First-principles data

| Crystal | Symmetry | Case | Functional | Remark | Ionization energy [eV] |
|---|---|---|---|---|---|
| Ge₂Sb₄S₃Te₅ | #6 | nanosheet, 1 layer | rev-vdW-DF2 | doubtful | 5.47 |